First-principles data

With PET-OMat-S (machine-learned potential), we obtain for a neutral vacant iron site in MoFe4 (I4/m) (supercell size: 25 atoms, chemical potential limit: Mo-rich) a defect formation enthalpy ΔH_f of 2.09 eV.